Calculated properties

InMgCa (P31m), Mg_Ca^{0} center, 27-atom cell / r2SCAN / near-Fermi-level density of states (DOS, window half-width ≈ 0.4 eV) 0.520 states/eV per atom
AlCo5 (P-62m), (10-10) facet, 3.7 Å film / r2SCAN / electron work function 4.5 eV
InCa3N3 (P63/m), (0001) facet, 10.0 Å film / HSE06 / calculated Eg (direct) 1.794 eV
Cu2Ba3O6 (I4/mmm) / MACE-MPA-0 (machine-learned potential) (remark: without LO-TO splitting) / top zone-centre optical mode 374 cm^-1
ordered PdTeSe0.5S0.5, Cl_Se center in a sheet, 1 in 4 / HSE06+D3(BJ) (remark: doubtful: it includes the strain energy of another functional's geometry) / substitution energy 0.0 eV
Sn4Pd2Sb (R-3m) / LDA / near-Fermi-level density of states (DOS, window half-width ≈ 0.4 eV) 0.455 states/eV per atom
AlAgPdPt (P4mm), Cd_Al center, 1 in 8 / HISS / near-Fermi-level density of states (DOS, window half-width ≈ 0.4 eV) 0.210 states/eV per atom
NaF3 (R-3m), (11-20) facet, 3.7 Å film / PBEsol / ionisation energy 8.4 eV
Mo3Ta5 (I4mm), vanadium substitutional on Ta (site 1 of 4), 1 in 20 / TM / near-Fermi-level density of states (DOS, window half-width ≈ 0.4 eV) 0.912 states/eV per atom
AgAuF6 (R-3), Hg_Au center, 1 in 4 / PBEsol / unit-cell parameter a 5.646 angstrom / c lattice constant 14.49 angstrom / mean dopant-site bond length (CN = 6) 2.197 angstrom / change in average atomic volume -0.637 %
GaAlZnSeTe3 (P1) / PBEsol / V/N 28 Å³/atom
Ni7Mo (P-6m2), v_Ni^{0} center (site 3 of 3), 24-atom cell, Mo-rich / PBEsol / formation energy E_f 1.8 eV